Crystal & Space group & System & Theory & Formation energy [eV per atom] \\
\hline
Ca2As2O7 & Fd-3m, No. 227 & - & HSE06 hybrid DFT & -1.92 \\
Li2FeW3O12 & P-1, No. 2 & - & r2SCAN+U & -2.08 \\
Os2As2TeSe & P21, No. 4 & - & r2SCAN+rVV10 & -0.22 \\
GdAlTiO5 & P-1 & - & r2SCAN+U & -3.52 \\
CsSc3Zr4N8 & P3m1, No. 156 & - & r2SCAN meta-GGA & -1.83 \\
KCu2Si2 & I4/mmm, No. 139 & - & r2SCAN meta-GGA & 0.08 \\
Zr6AuSn2 & P-62m, No. 189 & - & DFT (PBEsol) & -0.51 \\
SrPrAlO4 & I4mm, No. 107 & - & r2SCAN meta-GGA & -3.41 \\
UBC & P212121, No. 19 & - & r2SCAN meta-GGA & -0.33 \\
Pb3HfO8 & P-421m, No. 113 & - & r2SCAN meta-GGA & -1.65 \\
PtAu7 & Fm-3m, No. 225 & - & r2SCAN meta-GGA & 0.00 \\
MnNi8Ga7 & Pmmm & - & r2SCAN meta-GGA & -0.36 \\
Li2BaMg2GeTe2 & R-3m, No. 166 & - & r2SCAN+rVV10 & -1.04 \\
MgTa6S3 & I4/mmm, No. 139 & - & r2SCAN+rVV10 & -0.68 \\
Sc2RhTe6 & P-31m, No. 162 & - & rev-vdW-DF2 & -0.70 \\
Ta2Co3Si & R-3m, No. 166 & - & r2SCAN meta-GGA & -0.39 \\
LiZnIn7Te8 & R3m & - & r2SCAN+rVV10 & -0.48 \\
WRe4C3 & P-6m2, No. 187 & - & r2SCAN meta-GGA & -0.10 \\
HfZr2N4 & Cmcm & - & r2SCAN meta-GGA & -1.77 \\
SrBe4O5 & Pmn21, No. 31 & - & r2SCAN meta-GGA & -2.92 \\
Cs4SnTe3Se & Pnma, No. 62 & - & r2SCAN meta-GGA & -1.11 \\
ScPt5Ge & I4/mmm, No. 139 & - & r2SCAN meta-GGA & -0.84 \\
Ta4Nb4InSe3 & P4mm, No. 99 & - & optB88-vdW & -0.35 \\
Sc2ZrTi2N5 & Immm & no spin & r2SCAN meta-GGA & -2.03 \\
Be2Sc2Al4O11 & C2/c, No. 15 & - & r2SCAN meta-GGA & -3.26 \\
Cu24As7PoS31Br & Cm, No. 8 & - & r2SCANh & -0.30 \\
Hf16N & P-3m1, No. 164 & treated as non-magnetic & r2SCAN meta-GGA & -0.25 \\
YPd5Bi2 & I4/mmm, No. 139 & - & r2SCAN meta-GGA & -0.54 \\
Ti6AgAu & Pm-3, No. 200 & - & r2SCAN meta-GGA & -0.18 \\
Ni5Ge2Si & I4/mmm, No. 139 & - & r2SCAN meta-GGA & -0.11 \\
Sn3As2Te2S4 & R-3m, No. 166 & - & r2SCAN+rVV10 & -0.25 \\
SrPbSe2 & R-3m & - & r2SCAN+rVV10 & -1.51 \\